Calculated properties

| crystal | symmetry | system | method | remark | result |
|---|---|---|---|---|---|
| hexagonal Sc6RuTe2 | P-62m, No. 189 | - | DFT (PBEsol) | - | DOS within ~0.4 eV of E_F 0.967 states/eV per atom |
| monoclinic Ru5Pt7 | Cm, No. 8 | point defect V_Pt (q = 0) (site 4 of 7), 36-atom cell | DFT (PBEsol) | - | DOS within ~0.4 eV of E_F 1.047 states/eV per atom |
| monoclinic Rh5NiIn6 | P2/m, No. 10 | point defect Ni_In (q = 0) (next to 6 In, 2 Ni and 6 Rh), 24-atom cell | WC | - | DOS within ~0.4 eV of E_F 0.560 states/eV per atom |
| monoclinic RhCoCuAl3 | C2, No. 5 | point defect Au_Rh, 1 in 4 | DFT (PBEsol) | - | DOS within ~0.4 eV of E_F 0.437 states/eV per atom |
| Sc2AlSi2 | P4/mbm | - | rSCAN | - | DOS within ~0.4 eV of E_F 0.350 states/eV per atom |
| orthorhombic HfNbN2 | Pbcm, No. 57 | - | HISS | - | DOS within ~0.4 eV of E_F 0.220 states/eV per atom |
| YRh4Ga6 | P-6m2 | Fe substituting for Rh (10-fold site), 1 in 12 | r2SCAN+rVV10 | - | DOS within ~0.4 eV of E_F 0.423 states/eV per atom |
| monoclinic Sr2CaNbO6 | P2_1/c, No. 14 | point defect V_O (q = 0) (site 2 of 3), 40-atom cell | DFT (PBEsol) | - | DOS within ~0.4 eV of E_F 0.773 states/eV per atom |
| tetragonal FePt3 | P4/mmm, No. 123 | point defect Ir_Pt (site 2 of 2), 1 in 24 | mBEEF | - | DOS within ~0.4 eV of E_F 0.720 states/eV per atom; spin polarisation in the vicinity of the Fermi level 2.84 %; total spin magnetic moment of the cell 0.225 μB; largest local magnetic moment (spin contribution) 3.590 μB |
| Sr2Pt4Zn3Ga | P-4m2 | neutral Pt vacancy (site 1 of 3), 30-atom cell | r2SCAN+SOC | - | DOS within ~0.4 eV of E_F 0.351 states/eV per atom |
| B2 nickel monoaluminide | Pm-3m, No. 221 | point defect Sc_Ni, 1 in 16 | r2SCAN-L | - | DOS within ~0.4 eV of E_F 0.498 states/eV per atom |
| monoclinic In2Al | C2/c, No. 15 | - | DFT (PBEsol) | doubtful | DOS within ~0.4 eV of E_F 0.410 states/eV per atom |
| Sr3Al2Si2 | C2/m | Ge substituting for Al, 1 in 10 | DFT (r2SCAN) | - | DOS within ~0.4 eV of E_F 0.304 states/eV per atom |
| orthorhombic Pt5Al3 | Pbam, No. 55 | point defect Ag_Pt (next to 5 Al and 7 Pt), 1 in 20 | DFT (PBEsol) | - | DOS within ~0.4 eV of E_F 0.308 states/eV per atom |
| Fe3Pd13 | Amm2 | neutral Pd vacancy (site 4 of 7), 32-atom cell | DFT (PBEsol) | - | DOS within ~0.4 eV of E_F 0.969 states/eV per atom; spin polarisation in the vicinity of the Fermi level -32.37 %; total spin magnetic moment of the cell 27.78 μB; largest local magnetic moment (spin contribution) 3.352 μB |
| orthorhombic La5Co2Sn | Fmmm, No. 69 | point defect Mn_Co, 1 in 8 | HSE12s | - | DOS within ~0.4 eV of E_F 0.812 states/eV per atom; spin polarisation in the vicinity of the Fermi level -9.39 %; total spin magnetic moment of the cell 8.116 μB; largest local magnetic moment (spin contribution) 4.088 μB |